With EAM (force field), we obtain for AgPtW<sub>6</sub> in Pm-3, No. 200 an arithmetic mean of the Voigt and Reuss shear moduli of 133.5 GPa, an E<sub>Hill</sub> of 349.6 GPa, a C11 of 547.1 GPa, a C12 of 185.3 GPa and a C44 of 108.8 GPa.
With MACE-MPA-0 (machine-learned potential), we obtain for Cu<sub>7</sub>Ag<sub>2</sub>NiIn<sub>2</sub> in Pmm2, No. 25 an arithmetic mean of the Voigt and Reuss shear moduli of 33.25 GPa, an E<sub>Hill</sub> of 90.40 GPa, a polycrystalline Poisson's ratio ν (Hill average) of 0.360, a longitudinal sound speed in the polycrystalline material of 4.096 km s⁻¹, a transverse elastic wave velocity in the polycrystal of 1.918 km s⁻¹ and a θ<sub>D</sub>^el of 263.5 K.
With PET-OMat-S (machine-learned potential), we obtain for VCrBa<sub>2</sub>S<sub>6</sub> in P-3m1, No. 164 an arithmetic mean of the Voigt and Reuss shear moduli of 11.62 GPa, an E<sub>Hill</sub> of 32.25 GPa, a C11 of 75.18 GPa, a C12 of 35.57 GPa, a C13 of 25.93 GPa and a C33 of 111.0 GPa.
With PET-OMAD-S+D3(BJ) (machine-learned potential), we obtain for AlInBN<sub>3</sub> in Cm, No. 8 an arithmetic mean of the Voigt and Reuss shear moduli of 94.30 GPa, an E<sub>Hill</sub> of 246.6 GPa, a polycrystalline Poisson's ratio ν (Hill average) of 0.308, a longitudinal sound speed in the polycrystalline material of 7.900 km s⁻¹, a transverse elastic wave velocity in the polycrystal of 4.164 km s⁻¹ and a θ<sub>D</sub>^el of 645.4 K.
Calculations on Ni<sub>10</sub>ZrCa in P6/mmm, No. 191 with PET-OMat-S (machine-learned potential) yield an arithmetic mean of the Voigt and Reuss shear moduli of 75.26 GPa, an E<sub>Hill</sub> of 194.2 GPa, a C11 of 246.6 GPa, a C12 of 108.2 GPa, a C13 of 95.24 GPa and a C33 of 299.0 GPa.
With EAM (force field), we obtain for CuCo in C2/m, No. 12 (C2/m-ordered) an arithmetic mean of the Voigt and Reuss shear moduli of 60.65 GPa, an E<sub>Hill</sub> of 158.5 GPa, a highest Γ-point phonon frequency of the simulation cell of 301.4 cm^-1, an E − E(Cm ordering) of 0.398 meV atom⁻¹, a polycrystalline Poisson's ratio ν (Hill average) of 0.306 and a longitudinal sound speed in the polycrystalline material of 4.950 km s⁻¹.
With SevenNet-l3i5 (machine-learned potential), we obtain for Re6IrPd in P-6m2 an arithmetic mean of the Voigt and Reuss shear moduli of 99.42 GPa, an E<sub>Hill</sub> of 272.3 GPa, a C11 of 491.2 GPa, a C12 of 279.0 GPa, a C13 of 253.2 GPa and a C33 of 584.1 GPa.
Calculations on ScGa3Al2N6 in P3m1 with PET-OMAD-S (machine-learned potential) yield an arithmetic mean of the Voigt and Reuss shear moduli of 86.14 GPa, an E<sub>Hill</sub> of 222.3 GPa, a C11 of 309.6 GPa, a C12 of 121.7 GPa, a C13 of 99.77 GPa and a C33 of 328.0 GPa.
With MACE-MPA-0+D3(BJ) (machine-learned potential), we obtain for CuPt-ordered In<sub>0.5</sub>Ga<sub>0.5</sub>Sb an arithmetic mean of the Voigt and Reuss shear moduli of 20.44 GPa, an E<sub>Hill</sub> of 53.73 GPa, a total energy with respect to the P3m1 structure of 4.34 meV atom⁻¹, a polycrystalline Poisson's ratio ν (Hill average) of 0.314, a calculated Vickers hardness (empirical relation) of 3.086 GPa and a longitudinal sound speed in the polycrystalline material of 3.670 km s⁻¹.
Calculations on MnCdSeTe in Cm, No. 8 with SevenNet-l3i5 (machine-learned potential) yield an arithmetic mean of the Voigt and Reuss shear moduli of 11.55 GPa and an E<sub>Hill</sub> of 31.69 GPa.
Calculations on MoSSe in P-6m2 with r2SCAN+D3(BJ)-ATM yield an arithmetic mean of the Voigt and Reuss shear moduli of 35.76 GPa, an E<sub>Hill</sub> of 87.07 GPa, a C11 of 206.6 GPa, a C12 of 51.96 GPa and a C13 of 9.60 GPa.
Calculations on Ti<sub>2</sub>CoMnO<sub>6</sub> in R3, No. 146 with PET-OMat-S (machine-learned potential) (remark: not the ground state) yield an arithmetic mean of the Voigt and Reuss shear moduli of 65.40 GPa, an E<sub>Hill</sub> of 172.7 GPa, a C11 of 288.9 GPa, a C12 of 144.3 GPa, a C13 of 94.77 GPa and a C33 of 224.3 GPa.
With PET-OMat-S (machine-learned potential), we obtain for SnPb<sub>3</sub>C<sub>2</sub> in P-3m1, No. 164 (remark: doubtful: it relaxed to a cell whose proportions differ from the given one's by over 8%) an arithmetic mean of the Voigt and Reuss shear moduli of 4.05 GPa, an E<sub>Hill</sub> of 11.70 GPa, a polycrystalline Poisson's ratio ν (Hill average) of 0.445, a longitudinal sound speed in the polycrystalline material of 2.204 km s⁻¹, a transverse elastic wave velocity in the polycrystal of 0.696 km s⁻¹ and a θ<sub>D</sub>^el of 80.38 K.
Calculations on CsCl-type HgMn in Pm-3m, No. 221 with DFT-PBEsol (remark: not the ground state; doubtful) yield an arithmetic mean of the Voigt and Reuss shear moduli of 20.90 GPa, an E<sub>Hill</sub> of 58.32 GPa, a C11 of 96.09 GPa and a polycrystalline Poisson's ratio ν (Hill average) of 0.395.
With PET-OMat-S (machine-learned potential), we obtain for In2GaAs3 in I-4m2 (on the lattice of In2GaP3) an arithmetic mean of the Voigt and Reuss shear moduli of 25.14 GPa, an E<sub>Hill</sub> of 68.91 GPa, a C11 of 129.0 GPa, a C12 of 57.89 GPa, a C13 of 78.53 GPa and a C33 of 110.5 GPa.
Calculations on AlIn<sub>3</sub>P<sub>2</sub>Sb<sub>2</sub> in R3m, No. 160 with SevenNet-l3i5+D3(BJ) (machine-learned potential) yield an arithmetic mean of the Voigt and Reuss shear moduli of 18.80 GPa, an E<sub>Hill</sub> of 50.31 GPa, a C11 of 79.09 GPa, a C12 of 40.59 GPa, a C13 of 33.30 GPa and a C33 of 92.99 GPa.